compound & space group & system & method & remark & result \\
\hline
CeCuAl₃ & Fmm2 & - & MS-PBEl & - & magnetization M 0.17 μB per atom \\
Pt4Au & C2/m & - & EAM (force field) & - & mean atomic volume 15.5 Å3/atom \\
ordered Ge₀.₆₂₅Si₀.₃₇₅ & Pm & - & rev-vdW-DF2 & doubtful: it includes the strain energy of another functional's geometry & E_form 0.04 eV per atom \\
Pd₆InSn & Fm3̄m & - & r2SCAN & - & electron-phonon resistivity at 300 K 22.3 micro-ohm cm \\
Si₃Ge₂Sn & I4̄m2 & [001] axis strained uniaxially by -2.4% & LDA & - & mean atomic volume 22.3 Å3/atom \\
W2SiGe & P2/m & - & PBEsol & - & calculated VBM–CBM gap 0.00 eV \\
Hf₂ZrN & C2 & - & PBEsol & - & mean atomic volume 17.2 Å3/atom \\
NbBTe & R-3m & - & r²SCAN+D3(BJ)-ATM & - & DOS within ~0.2 eV of E_F 0.182 states/eV per atom \\
Nb₅Pd & Cmmm & under biaxial strain of +1% in the (010) plane & HSE06 & - & mean atomic volume 17.4 Å3/atom \\
TaTe & P-6m2 & - & r²SCAN+SOC & - & DOS within ~0.4 eV of E_F 0.663 states/eV per atom \\
RbInSbH & P3m1 & - & WC & - & mean atomic volume 29.0 Å3/atom \\
YLaAl₂Si₂ & P3̄m1 & - & PBEsol & - & c33 102.4 GPa; c44 73.51 GPa; direction-averaged Drude plasma frequency 2.549 eV; ω_p ∥ c 2.312 eV; product of resistivity and electron mean free path, averaged over directions 36.74 10⁻¹⁶ Ω m²; ab-plane ρ × λ 33.66 10⁻¹⁶ Ω m² \\
CaMg₃La₂ & P4/mmm & - & PBEsol & - & ab-plane ρ × λ 21.83 10⁻¹⁶ Ω m²; ρ_0λ along c 22.18 10⁻¹⁶ Ω m²; Poisson's ratio from the Hill-averaged bulk and shear moduli 0.254 \\
BaSrCd2O2S2 & P3m1 & - & r²SCAN+D3(BJ) & - & average electron effective mass 0.27 m_e \\
Cd₂Zn₂SeS₃ & C2 & - & HISS & - & average electron effective mass 0.18 m_e \\
InGa3PSb3 & Cm & - & MACE-MPA-0 (machine-learned potential) & - & lowest ω_opt(Γ) (< 0 if imaginary) 28.18 cm-1 \\
InAl4NAs4 & Imm2 & - & HSE06 & - & lowest ω_opt(Γ) (< 0 if imaginary) 51.26 cm-1 \\
TaNb₆Au & Pm3̄ & - & HSE06 & - & bulk modulus B 195 GPa \\
CrB-type YSi & Cmcm & +0.8% uniaxial strain along [100] & r2SCAN & - & longest Si–neighbour distance in the first coordination sphere 2.494 Å; ⟨ε_⊥⟩ -0.190 % \\
Ca₃Sr₃As₄P₂ & P6̄2m & - & r2SCAN & without LO-TO splitting & maximum zone-center phonon frequency (no LO-TO splitting) 441 cm-1 \\
Sr2Y3ScO8 & Pmn21 & - & r2SCAN & - & directionally averaged hole effective mass (harmonic mean) 2.684 m_e; highest Gamma-point phonon wavenumber of the calculated cell 611.0 cm-1; mixing energy relative to SrY₂O₄ and SrSc₂O₄ in the Pnma structure 9.098 meV atom⁻¹ \\
ScMg₆Y & P4/mmm & - & r2SCAN & - & mean atomic volume 24.1 Å3/atom \\
GeSi3O8 & C2/m & on the lattice of SnSi3O8 & PBEsol & - & calculated VBM–CBM gap 2.73 eV \\
ordered Hf₀.₇₅Zr₀.₂₅N & Pmm2 & - & r2SCAN & - & DOS within ~0.2 eV of E_F 0.259 states/eV per atom \\